Computed values

* monoclinic hafnium dioxide, point defect Os<sub>Hf</sub>, charge -3, spin 1/2, about C1 symmetry, nucleus: Hf with 7 O at 2.05 to 2.21 Å, 3.52 Å from the atom with the most spin, mean of 2 alike: HSE06 hybrid DFT (remark: this charge is never the stable one) ∫(ρ↑ − ρ↓) dV over the atom's Voronoi cell 0.003 electrons, d-orbital spin population in the atom's PAW sphere 0.003 electrons
* 3C-silicon carbide in #216, point defect Be<sub>Si</sub>, 3C polytype, charge 0, spin 1, about C2v symmetry, nucleus: Si with 4 C at 1.86 to 1.89 Å, 3.66 Å from the atom with the most spin, mean of 2 alike: HSE06 hybrid DFT ∫(ρ↑ − ρ↓) dV over the atom's Voronoi cell 0.000 electrons, s-projected spin magnetization within the atom's PAW sphere -0.001 electrons, d-orbital spin population in the atom's PAW sphere 0.002 electrons